DFT-PBEsol gives TiWAl (P-6m2) a density of states at the Fermi level of 0.454 states/eV per atom, a mean Fermi velocity of 5.026 10⁵ m/s, an elastic constant C11 of 341.2 GPa, an elastic constant C12 of 117.5 GPa, an elastic constant C13 of 51.38 GPa and an elastic constant C33 of 417.6 GPa. RPBE predicts that Ag$_4$CsSe$_3$ (P4/mmm) has a density of states at the Fermi level of 0.384 states/eV per atom.